DFT results

Rh(111)-supported Zn3 cluster, not reacted with the substrate
functional: PBEsol
remark: the same calculation in r2SCAN+rVV10 missed its lab check
energy of the heaped or upright form less the flat-lying form: 1.41 eV

Pt impurity at the coincidence-matched Ru(0001)/Ta(110) (bcc) heterointerface, ground-state site, 1 solute atom / 0.76 nm², 6:5 surface-cell match, in-plane rotation 19.5°, strain in Ta 0.2% and -1.8%
functional: r2SCAN
remark: an idealized interface, with no sites tried inside the Ta
shortest Pt-Ru distance from the solute: 2.66 Å
shortest Pt-Ta distance from the solute: 2.67 Å
Bader charge of the Pt solute: -0.92 e
Voronoi volume of the Pt solute: 14.8 Å³

4H-silicon carbide [P6_3mc, hexagonal], defect pair of a Ga-on-Si substitution and a vanadium-on-Si substitution, hk configuration on Si sites, total magnetic moment 0 μ_B for q = 0 and 1 μ_B for q = -1
functional: HSE06
remark: such energies were too low in their lab check
vertical emission energy if radiative (electron capture at charge 0): 1.23 eV
vertical photoionization energy (electron release from charge -1): 1.95 eV
vertical emission energy if radiative (hole capture at charge -1): 1.19 eV
vertical photoionization energy (hole release from charge 0): 1.91 eV

wurtzite aluminum nitride, defect pair of a Hf-on-Al substitution and a vacancy on the N sublattice (Hf_Al–V_N), net spin moment: 0 μB for charge +2, 1 μB for charge +1
functional: DD-r²SCAN
remark: the pair isn't bound at some charges; such barriers missed their lab check, and real ones can be far lower
Marcus capture barrier (electron capture at charge +2): 2.21 eV
classical capture barrier from the configuration-coordinate curves (hole capture at charge +1): 2.46 eV
Marcus capture barrier (hole capture at charge +1): 2.11 eV

hafnon (hafnium orthosilicate), defect pair of a Si-on-Hf antisite and a Ti-on-Hf substitution (Si_Hf–Ti_Hf), q = +1, S = 1/2, approximately C1 symmetry
functional: PBEsol on HSE06 geometries
net spin on all the Hf atoms: -0.01 electrons
net spin on all the O atoms: 1.03 electrons
net spin on all the Si atoms: -0.01 electrons
net spin on all the Ti atoms: 0.00 electrons

heavily iodine-doped ZnTe (F-43m, 1.1×10²¹ dopant atoms/cm³ on 6.25% of the tellurium sites), periodically repeated neutral impurity, at the pure host's r2SCAN+rVV10 lattice constants, SOC not included
functional: r2SCAN
remark: not checked against measurements
band velocity relative to the undoped band's (corrected for the array's band folding, at the Fermi surface): 0.97
spectral weight kept by the unfolded band (at the Fermi surface): 96 %
share of the band on I (at the Fermi surface): 3.7 %
share of the band on the replaced atom before doping (at the Fermi surface): 2.8 %

the gas-phase insertion RhCl3 + SiHCl → Rh(SiHCl2)Cl2
functional: transition-state theory with Eckart tunneling on r²SCAN-D4//ωB97X-D3(BJ)
remark: the same calculation in ωB97M-V missed its lab check on rates; in ωB97M-V at 300 °C it's limited by collisions, so only an upper bound; a ground state's spin is unsure; overstated, as the saddle lies below the reactants; may be far slower at low pressure
log10 of the rate constant in cm³ molecule⁻¹ s⁻¹ (100 °C, high-pressure limit): -9.5
log10 of the rate constant in cm³ molecule⁻¹ s⁻¹ (200 °C, high-pressure limit): -9.5
log10 of the rate constant in cm³ molecule⁻¹ s⁻¹ (300 °C, high-pressure limit): -9.4
log10 of the rate constant in cm³ molecule⁻¹ s⁻¹ (400 °C, high-pressure limit): -9.4

amorphous In-Ga oxide (In:Ga = 2:1), Ga atom (with a share of the trapped electrons; neighbours O at 1.87, 1.91 and 1.93 Å; nearest metal In at 2.93 Å; 1.49 Å from the defect) at an O vacancy (charge 0; the missing O was bonded to 1 In and 2 Ga; nearest metals Ga at 1.5 Å, In at 2.1 Å, Ga at 2.1 Å, In at 3.0 Å and In at 3.5 Å)
functional: HSE06 on r²SCAN geometries
remark: such values missed their lab check; a learned potential made the glass
quadrupole coupling C_Q of ⁷¹Ga: 20.1 MHz
field-gradient asymmetry η: 0.67